Simulation summary

## Sn5Sc2Ge (space group Amm2)
LDA results
remark: doubtful: it includes the strain energy of another functional's geometry
formation energy: -0.31 eV per atom

## Fr2SiCl6 (space group Fm-3m), neutral Fr vacancy, 36-atom cell
r2SCAN+D3(BJ)-ATM results
net spin moment of the cell: 1 μB
largest spin moment on one atom: 0.040 μB

## Nb6InS8 (space group P3)
r²SCAN results
elastic constant C33: 237.9 GPa
elastic constant C44: 70.33 GPa
Poisson's ratio (Hill average): 0.235

## MgSnGe2O6 (space group C2/c), (001) surface, 10.7 Å film
HSE06 results
ionization energy: 6.64 eV

## ZrS3 (space group P21/m), Ag substituting for Zr, 12.5% Ag
r2SCAN+D3(BJ) results
mean distance from the doped site to its 8 nearest neighbours: 2.770 Å
change in volume per atom: 1.935 %

## Pm2O3 (space group P-3m1), neutral Pm interstitial, 30-atom cell
HSE06 results
remark: doubtful; 4f moments left out
net spin moment of the cell: 0.500 μB
largest spin moment on one atom: 0.201 μB

## Zn6IrCa2 (space group P-3m1)
r²SCAN results
formation energy: -0.33 eV per atom

## tetragonal AlPt3 (space group P4/mbm), Mn_Al, 1 of 8 replaced
PBEsol results
substitution energy: 1.97 eV

## Cu3Ni2Ru2 (space group R3m)
PBEsol results
density of states within about 0.2 eV of the Fermi level: 1.022 states/eV per atom

## LaKSiSe4 (space group P2_1), In_Si, 1 of 4 replaced
PBEsol results
substitution energy: 1.37 eV

## Pt3In2 (space group P63/mmc), Na substituting for In (site 2 of 3), 1 in 16
MACE-MPA-0 (machine-learned potential) results
substitution energy: 1.09 eV

## (100) GaPd2Ca2 surface (space group C2/c), thickness t = 19.1 Å
PET-MAD-S 1.6 (machine-learned potential) results
surface energy: 0.93 J/m²

## titanium digermanide (space group P6_222)
LDA results
density of states within about 0.4 eV of the Fermi level: 0.472 states/eV per atom

## 2H-metallic silver, Fe_Ag, 1 of 36 replaced
r2SCAN+rVV10 results
density of states within about 0.4 eV of the Fermi level: 0.318 states/eV per atom
spin polarisation near the Fermi level: -17.50 %
largest spin moment on one atom: 3.408 μB

## Zr5Hf4Mg (space group P4/mmm)
PBEsol results
density of states within about 0.4 eV of the Fermi level: 1.229 states/eV per atom

## Al3GaIn2P6 (space group C2), Al_In⁰ (site 1 of 2), periodic cell with 36 atoms
GW (G0W0@HSE06) results
theoretical widest gap near the Fermi level: 2.153 eV
theoretical gap between filled and empty levels: 2.153 eV